DFT results

| Crystal | Symmetry | Method | E_mix (ref. GaAl3PAs3 and GaIn3PAs3, both Pmm2) [meV atom⁻¹] |
|---|---|---|---|
| GaAlIn2PAs3 | Pmm2, no. 25 | hybrid DFT (HSE06) | 9.950 |
| GaAl2InPAs3 | Pm, no. 6 | MS2 | 6.533 |